First-principles data

When CaSnSiO<sub>5</sub> [C2/c] is calculated with revPBE, Reuss's bound, as under hydrostatic pressure, the bulk modulus is 96 GPa.

We ran r2SCAN0 on Tl<sub>2</sub>BiP<sub>2</sub>S<sub>7</sub> [C2/c] and found that its calculated least direct gap is 3.90 eV.